Calculated properties

At the PBE level, AuCr2GaO4 in C2/m (remark: not the ground state) shows a net moment of 0.7 μB/atom.
According to LDA, ordered Zr0.5Ti0.5Cu in Cm (+0.5% strain applied along the [001] axis) has a net moment of 0.0 μB/atom.
According to revPBE, InVSe4 in Cmmm (at 5 GPa) has a net moment of 0.1 μB/atom.
At the PBE level, intermetallic Fe4Co2PtNi in C2/m (+2% biaxial strain in (001), no Poisson relaxation) shows a net moment of 1.9 μB/atom.
According to r2SCAN, the lithium iron fluoride Li2FeF5 in C2/c has a net moment of 0.0 μB/atom.
According to PBE, intermetallic FePt2Ni in Pmmm (+1.2% strain applied along the [001] axis) has a net moment of 1.1 μB/atom.
According to SCAN, intermetallic FeNi in Pm-3m has a net moment of 1.9 μB/atom. In the lab, Fe0.5Ni0.5 (alloy, Fm-3m) shows a saturation moment per atom of 1.56 μB (single crystal, 300 K, disordered, volume magnetization).
At the r2SCAN+rVV10 level, WReS2Se2 in P-6m2 (under an applied pressure of 6 GPa) shows a net moment of 0.1 μB/atom.
At the PBEsol level, intermetallic Fe4Co3 in R3 (under an applied pressure of 10 GPa) shows a net moment of 0.4 μB/atom.
At the MS2 level, the chromium tin nitride Cr3SnN in R-3m (-1% isotropic strain within the (11-20) plane) shows a net moment of 0.0 μB/atom.
According to rSCAN, BaLa2FeO6 in R-3 has a net moment of 0.4 μB/atom.
According to optB88-vdW, the zinc nickel oxide Zn2NiO3 in P-3m1 (in the Mn2NiO3 lattice) has a net moment of 0.0 μB/atom.